* CsLi2Sb in #166: MACE-MPA-0+D3(BJ) (machine-learned potential) elastic stiffness c44 6.94 GPa, ν (Hill average) 0.213, polycrystalline longitudinal sound velocity 3.385 km/s, transverse wave speed cT in a polycrystalline solid 2.044 km/s, Debye temperature from elastic wave velocities 215.2 K
* SrTaNO2 in #99: SevenNet-0+D3(BJ) (machine-learned potential) elastic stiffness c44 86.95 GPa, ν (Hill average) 0.261, polycrystalline longitudinal sound velocity 6.117 km/s, transverse wave speed cT in a polycrystalline solid 3.480 km/s, Debye temperature from elastic wave velocities 485.3 K
* TiMo3N4 in #164: HSE06 elastic stiffness c44 244.0 GPa, ν (Hill average) 0.244, polycrystalline longitudinal sound velocity 8.985 km/s, transverse wave speed cT in a polycrystalline solid 5.229 km/s, Debye temperature from elastic wave velocities 810.4 K
* Pb6CdSe7 in #139: PET-OMAD-S (machine-learned potential) elastic stiffness c44 8.89 GPa, ν (Hill average) 0.308, polycrystalline longitudinal sound velocity 3.041 km/s, transverse wave speed cT in a polycrystalline solid 1.603 km/s, Debye temperature from elastic wave velocities 176.5 K
* InScN2 in I-42d: PET-MAD-S 1.6+D3(BJ) (machine-learned potential) elastic stiffness c44 76.18 GPa, ν (Hill average) 0.344, polycrystalline longitudinal sound velocity 6.234 km/s, transverse wave speed cT in a polycrystalline solid 3.040 km/s, Debye temperature from elastic wave velocities 412.6 K
* YRu2GeSi in I4mm: MACE-MPA-0 (machine-learned potential) elastic stiffness c44 50.03 GPa, ν (Hill average) 0.283, polycrystalline longitudinal sound velocity 5.318 km/s, transverse wave speed cT in a polycrystalline solid 2.928 km/s, Debye temperature from elastic wave velocities 373.4 K
* SrSn2Te3 in #164: MACE-MPA-0 (machine-learned potential) elastic stiffness c44 29.63 GPa, ν (Hill average) 0.269, polycrystalline longitudinal sound velocity 3.320 km/s, transverse wave speed cT in a polycrystalline solid 1.867 km/s, Debye temperature from elastic wave velocities 189.3 K
* YRhTe in #216: PBEsol elastic stiffness c44 48.30 GPa, ν (Hill average) 0.301, polycrystalline longitudinal sound velocity 4.756 km/s, transverse wave speed cT in a polycrystalline solid 2.537 km/s, Debye temperature from elastic wave velocities 299.5 K